[HSE] tetragonal Sn2CuPdLa in P4/nmm, (100) face, film thickness 9.0 Å: D(E) averaged from about 0.2 eV below to about 0.2 eV above EF = 0.506 states/eV per atom
[r²SCAN] NiAl5 in P4/mmm: D(E) averaged from about 0.2 eV below to about 0.2 eV above EF = 0.359 states/eV per atom
[r²SCAN] orthorhombic Ni2CaP4 in Fddd, (100) face, film thickness 5.1 Å: D(E) averaged from about 0.2 eV below to about 0.2 eV above EF = 0.507 states/eV per atom
[r²SCAN] rhombohedral InAu2Mg4 in R-3m, (10-11) face, film thickness 7.9 Å (remark: doubtful): D(E) averaged from about 0.2 eV below to about 0.2 eV above EF = 0.317 states/eV per atom
[HSE03+SOC] MgPt2Al in I4/mmm: D(E) averaged from about 0.2 eV below to about 0.2 eV above EF = 0.202 states/eV per atom, mean Fermi speed = 11.08 10⁵ m/s
[DFT-LDA] BaInAs in Pnma, (001) surface, 9.5 Å film: D(E) averaged from about 0.2 eV below to about 0.2 eV above EF = 0.227 states/eV per atom
[GGA-PBEsol] NiSiP2 in P3m1, (11-20) surface, 3.4 Å film: D(E) averaged from about 0.2 eV below to about 0.2 eV above EF = 0.657 states/eV per atom
[r²SCAN] cubic GaIrRuCr in F-43m (remark: not the ground state): D(E) averaged from about 0.2 eV below to about 0.2 eV above EF = 0.143 states/eV per atom, spin polarization around the Fermi energy = 66.13 %, shear modulus (VRH average) = 136.7 GPa, Young's modulus (Voigt–Reuss–Hill average) = 346.9 GPa, second-order elastic constant C11 = 389.6 GPa, second-order elastic constant C12 = 181.4 GPa
[HISS] La2PdAgGe2 in P-6m2, (11-20) surface, 8.8 Å film: D(E) averaged from about 0.2 eV below to about 0.2 eV above EF = 0.627 states/eV per atom
[r²SCAN] Sc4Ge2O in I4/mmm, (100) surface, 10.3 Å film: D(E) averaged from about 0.2 eV below to about 0.2 eV above EF = 0.904 states/eV per atom
[r²SCAN] orthorhombic ordered Hf0.25Ti0.75Si in Pmc21, (110) face, film thickness 8.3 Å: D(E) averaged from about 0.2 eV below to about 0.2 eV above EF = 0.657 states/eV per atom
[r²SCAN] hexagonal Hf2CBi in P63/mmc, (11-20) face, film thickness 5.1 Å: D(E) averaged from about 0.2 eV below to about 0.2 eV above EF = 0.520 states/eV per atom
[DFT-LDA] tetragonal PdTa8 in I4/mmm, (100) face, film thickness 14.4 Å: D(E) averaged from about 0.2 eV below to about 0.2 eV above EF = 0.994 states/eV per atom
[r²SCAN] monoclinic Cu7Rh3 in C2/m, (110) face, film thickness 10.5 Å: D(E) averaged from about 0.2 eV below to about 0.2 eV above EF = 0.962 states/eV per atom
[HSE] monoclinic Pd2Sr3Ge4 in C2/m: D(E) averaged from about 0.2 eV below to about 0.2 eV above EF = 0.336 states/eV per atom
[r2SCAN+rVV10] tetragonal Cr2WTiN2 in P4mm: D(E) averaged from about 0.2 eV below to about 0.2 eV above EF = 0.409 states/eV per atom
[r²SCAN] monoclinic ordered Ta0.5Nb0.5NiAl2 in Cm, (010) face, film thickness 3.8 Å: D(E) averaged from about 0.2 eV below to about 0.2 eV above EF = 0.716 states/eV per atom
[GGA-PBEsol] monoclinic PtLaGe3 in P2/m, (100) face, film thickness 4.2 Å: D(E) averaged from about 0.2 eV below to about 0.2 eV above EF = 0.564 states/eV per atom
[HSE] hexagonal IrTa3Zr2 in P63/mmc, (10-10) face, film thickness 4.8 Å: D(E) averaged from about 0.2 eV below to about 0.2 eV above EF = 0.901 states/eV per atom
[WC] cubic GaCu2Ti in Fm-3m: D(E) averaged from about 0.2 eV below to about 0.2 eV above EF = 0.414 states/eV per atom, mean Fermi speed = 5.056 10⁵ m/s
[GGA-PBEsol] rhombohedral Ag2Sc2C in R-3m, (10-11) face, film thickness 11.2 Å: D(E) averaged from about 0.2 eV below to about 0.2 eV above EF = 0.644 states/eV per atom
[HSE] CrAl in P4/nmm, (001) surface, 11.6 Å film: D(E) averaged from about 0.2 eV below to about 0.2 eV above EF = 0.126 states/eV per atom
[r2SCAN+SOC] tetragonal InPd4Y5 in P4/mmm, (110) face, film thickness 7.4 Å (remark: doubtful): D(E) averaged from about 0.2 eV below to about 0.2 eV above EF = 0.603 states/eV per atom
[HSE] monoclinic PdCo4Mn in P2/m, (110) face, film thickness 8.9 Å: D(E) averaged from about 0.2 eV below to about 0.2 eV above EF = 0.274 states/eV per atom, spin polarization around the Fermi energy = -21.13 %, maximum spin magnetic moment on a single atom = 4.231 Bohr magnetons